[HSE06-D3(BJ)//r²SCAN+rVV10 with a CCSD(T) cluster correction] Si(100)-(2×1) surface with every surface dimer terminated by one Cl per atom, etch step Cl(g) → Cl (on its neighbour Si), with none of the surface's bonds parted (the first reaction of Cl• near the C-Si back bond of (*Si)2(*SiCl)CCl; C in place of the reacting Si atom), 1.18 nm² supercell (remark: not checked against measurements; without the halogen atom's spin-orbit coupling): E_ads before reaction (negative = bound) = -0.23 eV
[PBE0-D3(BJ)/SMD//B3LYP-D4] cleavage of the Si–O bond of Si(OH)3-OH by F⁻ in water, no extra explicit waters, [etchant] = 1 mol/L, by an associative mechanism (remark: this method missed its lab check; the change with temperature is unreliable; with so few waters the barrier may be far off): log10 of the reaction rate per bond in 1/s from the Eyring equation at 80 °C with 1 M etchant = 4.0
[rev-vdW-DF2 on r²SCAN+rVV10 geometries] a-CaMgSi2O6, one H2O molecule, at one cell's bottleneck, in a ring of 4 Ca, 1 Si and 5 O atoms, centred 1.83 Å from the nearest atom of the undisturbed glass, closest contact H to O 1.47 Å (remark: not checked against measurements; a learned potential made the glass; bonds of the glass change; for the intact gas, which may also react with the glass): permeation barrier (highest point on the lowest-barrier path through the glass, relative to the free gas) = 0.51 eV, migration energy Em (deepest site to the peak of the lowest-barrier path across the glass) = 1.35 eV
[r²SCAN+rVV10] amorphous SiO2 with a surface OH concentration of 4.1 × 10¹⁴ cm⁻², etch step (*O)2Si(OH)2 + HF(g) + NH3(g) → (*O)SiF(OH)2 + *OH + NH3(g) (HF breaking the Si-O back bond, with NH3 as the proton's relay), Si site with initial Si–O bond lengths of 1.60, 1.63, 1.64 and 1.64 Å, cell area 1.45 nm² (remark: this method missed its lab check on barriers; a higher saddle may lie on the way; one patch of a glass that a learned potential made; one site of one small amorphous model; the saddle covers only a later part of the step; the surface is metastable, as it has a lower form): ΔE‡ relative to the adsorbed state = 0.59 eV, ΔETS (relative to the separated reactants) = -1.24 eV
[PBEsol ΔSCF on HSE06 geometries] (001)Si/SiO2 structure, O atom (bonded to 2 Si at 1.61 to 1.65 Å with an angle of 153°; 3.5 Å from the defect's centre; 0.4 Å into the amorphous SiO2 from the interface) at a Si dangling bond (backed by three Si) (charge 0; spin moment 1 μB; 0.8 Å into the Si from the interface) in a stack (remark: atoms' shifts narrowly missed their lab check; one small model of the interface): initial-state component of the O 1s binding-energy shift, referenced to the average peak position inside the pristine a-SiO2 = 0.03 eV, final-state relaxation component of the oxygen 1s photoemission shift from the average line inside the amorphous SiO2 before the defect is introduced = -1.06 eV
[DD-r²SCAN] m-ZrO2, complex of an oxygen vacancy defect and zirconium-site gallium, minimum-energy configuration at every charge state (remark: not checked against measurements): lowest eigenvalue of the elastic dipole tensor in charge state +1, with the Fermi level at the VBM (positive for lattice expansion) = -12.4 eV, intermediate principal value of the force dipole tensor (elastic dipole, positive for dilation of the crystal) in the +1 charge state, EF at the valence band top = -6.7 eV, maximum eigenvalue of the elastic dipole tensor Pij for q = +1 and EF = E_VBM (positive = expansive) = 0.5 eV
[r²SCAN] InAlP2 in the P-4m2 structure with 12.5% Si occupancy of the Al sublattice (1.4×10²¹ cm⁻³), neutral dopants arranged periodically in an ordered alloy, fixed undoped r2SCAN cell, without spin-orbit interaction (remark: the same calculation in HSE06 missed its lab check): rigid-band electron optical effective mass of the undoped host at equal carrier density = 0.446 m0, unscreened free-carrier plasma energy from rigid filling of the undoped host's conduction bands to the same electron concentration = 2.05 eV
[DD-r²SCAN] BN (F-43m), interstitial B, net spin 1 μB at charge +2 and 0 μB at charge +1 (remark: one charge is never the lowest (negative U); such values missed their lab check): structural relaxation energy of the q = +2 state from the atomic positions of the q = +1 state = 1.26 eV, structural relaxation energy of the q = +1 state from the atomic positions of the q = +2 state = 2.88 eV
[ωB97M-V//ωB97X-D3(BJ)] reactant complex of the gas-phase abstraction Ru(C2H5)Cp(CO)2 + O → Ru(C2H4)Cp(CO)2 + OH, total spin 1 (remark: not checked against measurements): ΔH_298 with respect to the isolated reactants = -33.5 kJ/mol
[LDA] tetragonal (P42/nmc) Hf0.5Zr0.5O2 with La on 9.38% of the cation sites and V on 9.38% of the cation sites, stress-free, one quasi-random Hf13Zr13La3V3O64 cell (remark: not checked against measurements; the tetragonal cell is distorted, and is tetragonal only on average): average high-frequency dielectric constant ε∞ = 5.57
[rev-vdW-DF2//r²SCAN+rVV10] MgO(100) surface, no adsorbates or surface termination groups, reaction TiCl4 → TiCl3* + Cl* (dissociative adsorption), 1.41 nm² supercell (remark: r2SCAN+rVV10 missed its lab check on barriers; the saddle covers only part of the step): transition-state energy relative to the adsorbed state = 0.82 eV, energy of the transition state above the separated reactants = -1.07 eV
[PBE0-D3(BJ) on r²SCAN+rVV10 geometries] x = 1.5 composition of a-SiOₓ modeled by Si44O66, reaction Si-Si + HCl → Si-Cl + H-Si of one molecule with one Si-Si bond, single site chosen for a low-energy TS: bond length 2.38 Å, Si under attack bound to 3 O and 1 Si, departing Si bound to 2 O and 2 Si with angles of 108°, 108° and 115° to that bond (remark: not checked against measurements; the glass is a bond-switching model): pre-reaction complex (PRC) formation energy from the free gas molecule and the empty glass host = -0.37 eV